Computed values

When Ga2RuO5 (space group P-1) is calculated with r2SCAN, the magnetization M is 0.0 μB per atom.
When Fe₉(OH)₂₇·5H₂O (space group No. 1) is calculated with r2SCAN+U+rVV10, the D_calc is 2.78 g/cm³ and the energy relative to competing phases is 49 meV per atom.
When NbO₂TlY (space group No. 1) is calculated with r2SCAN, the formation energy from the elements is -2.3 eV per atom.
We ran r2SCAN on the Co₃Fe₄Ni (201) surface (space group No. 123) and found that its E_surf is 2.4 J/m2.
When LaS₆SbTi (space group No. 36) is calculated with r2SCAN+rVV10, the volume is 23 Å^3/atom.
When Au₃Bi₂Cs₃ (space group No. 11) is calculated with HSE06, the calculated lowest direct bandgap is 1.57 eV and the bandgap calculated with spin–orbit coupling (SOC) is 1.56 eV.
When Ni₆O₈Pb (space group No. 225) is calculated with r2SCAN+U, the formation energy from the elements is -1.1 eV per atom.
We ran r2SCAN+U on BCrMnO₄ (space group No. 62) and found that its volume is 10 Å^3/atom.
We ran r2SCAN+rVV10 on Ag3PtSbTe4 (space group Pca21) and found that its volume is 26 Å^3/atom.
We ran r2SCAN+rVV10 on PdOsS3 (space group Pna21) and found that its magnetization M is 0.0 μB per atom.
When Li₂Nb₃O₃ (space group No. 51) is calculated with r2SCAN, the calculated band gap Eg is 0.0 eV.
We ran r2SCAN on Mn₃Nb₂Zr₂ (space group No. 191) and found that its G is 77 GPa and its Young's modulus E is 190 GPa.
When Ni₂Pt₃ (space group No. 213) is calculated with r2SCAN, the volume is 14 Å^3/atom.
We ran r2SCAN+rVV10 on GeSbSe (space group No. 52) and found that its compression modulus is 24 GPa.
When Hf4Nb2Mn7 (space group R-3m) is calculated with r2SCAN, the volume is 16 Å^3/atom.
When NiPd11Tl4H3 (space group P4mm) is calculated with r2SCAN, the magnetization M is 0.0 μB per atom.